r2SCAN+rVV10 gives a lone Bi ad-atom directly on NiAl(110), with no layer in between a nearest-neighbour distance to Ni at the saddle point for the most facile hop of 2.50 angstrom, a hTS of the easiest hop (zero at the clean surface's outermost atom) of 2.10 angstrom, a Bader charge at the transition state of the lowest-barrier hop of -0.30 e and a size of the adatom's Hirshfeld spin moment at the activated state of the easiest hop of 0.00 μ_B.
RPBE gives Au/Ni(100) (single adatom) a d_min(adatom–Ni) at the lowest-energy adsorption site of 2.61 angstrom, an adatom height at the lowest-energy site, relative to the outermost atom of the clean surface of 1.90 angstrom, a net Bader charge at the lowest-energy adsorption site of -0.33 e and an adatom spin moment magnitude (Hirshfeld) at the preferred adsorption site of 0.06 μ_B.